* (110) Sr₄Ag₂HgCd₃V₆O₂₄ surface [C2/c]: DFT (r2SCAN) specific surface energy 0.9 J/m^2
* NaCuO2 [Cmcm], temperature: 300: r2SCAN+U r²SCAN+U Boltzmann transport lattice thermal conductivity κ_lat along [001] at room temperature 6.67 W/(m K)